At the r2SCAN level, intermetallic PdBe<sub>5</sub> [F-43m] shows a formation enthalpy of -0.32 eV/atom.

According to r2SCAN, intermetallic TiTa<sub>5</sub> [P2<sub>1</sub>/m] has a density of states at the Fermi level of 1.41 per eV per atom.